Simulation summary

DFT-PBEsol gives Li2BaCaP2 (space group P-3m1) a calculated bandgap of 0.59 eV.